Computed values

Crystal & Space group & Method & Volume [Å³/atom] \\
\hline
tetragonal Rb₂BaPtO₄ & I-4m2 & MACE-MPA-0 (machine-learned potential) & 19.8 \\